DFT results

When conduction electrons in cubic perovskite CsCaBr3 (space group #221) is calculated with HSE06 + SOC, the maximum power factor per unit relaxation time (PF/τ) at 300 K is 9.0 ×10¹⁰ W/(m K² s) and the maximum power factor per unit relaxation time (PF/τ) at 900 K is 61 ×10¹⁰ W/(m K² s). We ran r²SCAN + SOC on holes in InGeTaO6 (space group #163) and found that its maximum power factor per unit relaxation time (PF/τ) at 900 K is 36 ×10¹⁰ W/(m K² s).